Fe2O14P4Sr (space group P-1)
functional: r2SCAN+U and HSE06
vibrational frequency with the highest IR intensity: 993 1/cm
intensity of the strongest infrared line: 3329 km/mol
combined IR intensity of all vibrational modes: 19659 km/mol
highest LO frequency of the IR-active modes: 1276 1/cm

Au2O8Sr5 (space group I4/mmm)
functional: r2SCAN
root-mean-square displacement of strontium along the c axis at 298 K: 0.090 Å
rms displacement of Sr perpendicular to c at 298 K: 0.090 Å
root-mean-square displacement of gold along the c axis at 298 K: 0.073 Å
rms displacement of Au perpendicular to c at 298 K: 0.069 Å
root-mean-square displacement of oxygen along the c axis at 298 K: 0.095 Å
rms displacement of O perpendicular to c at 298 K: 0.089 Å

Ge2OF4 (space group Cc), electrons
functional: HSE06+SOC
Seebeck coefficient (1e+18 cm⁻³ doping, 600 K): -667 μV/K
Seebeck coefficient (1e+19 cm⁻³ doping, 600 K): -469 μV/K
Seebeck coefficient (1e+20 cm⁻³ doping, 600 K): -272 μV/K
Seebeck coefficient (1e+21 cm⁻³ doping, 600 K): -93 μV/K

LaInS3 (space group Pnma), electrons
functional: r2SCAN+SOC
Seebeck coefficient (1e+18 cm⁻³ doping, 600 K): -588 μV/K
Seebeck coefficient (1e+19 cm⁻³ doping, 600 K): -391 μV/K
Seebeck coefficient (1e+20 cm⁻³ doping, 600 K): -201 μV/K
Seebeck coefficient (1e+21 cm⁻³ doping, 600 K): -42 μV/K

zinc aluminum telluride (ZnAl2Te4) (space group P-42m)
functional: r2SCAN+rVV10
remark: without LO-TO splitting
highest phonon wavenumber at q = 0 (without LO–TO splitting): 358 1/cm

C7Y4 (space group P21/c), positive charge carriers (holes)
functional: r2SCAN+SOC
remark: The undoped crystal's own electrons and holes change the coefficient by 10 μV/K or more up to 10¹⁹ per cm³ at 300 K, up to 10²⁰ at 600 K and up to 10²⁰ at 900 K, and the second set's often at heavier doping and lower temperature too. Those values, of which some even have their sign reversed, hang on the gap, and on giving electrons and holes the same relaxation time. r2SCAN usually makes a gap too narrow. HSE06 gives these bands a gap of 0.33 eV
Seebeck coefficient (1e+18 cm⁻³ doping, 600 K): -38 μV/K
Seebeck coefficient (1e+19 cm⁻³ doping, 600 K): 13 μV/K
Seebeck coefficient (1e+20 cm⁻³ doping, 600 K): 139 μV/K
Seebeck coefficient (1e+21 cm⁻³ doping, 600 K): 71 μV/K

LaOS2V (space group C2/m)
functional: r2SCAN+U and PBEsol+U
vibrational frequency with the highest IR intensity: 470 1/cm
intensity of the strongest infrared line: 769 km/mol
combined IR intensity of all vibrational modes: 3864 km/mol
highest LO frequency of the IR-active modes: 537 1/cm

AgCr2Te4 (space group Fd-3m)
functional: r2SCAN+rVV10
ω_max: 243 1/cm
centroid of the phonon DOS: 135 1/cm
first-moment Debye temperature: 258 K
largest phonon DOS gap: 42 1/cm
zero-point vibrational energy (ZPVE): 25.0 meV atom⁻¹
c_V(298 K): 0.232 J/(g K)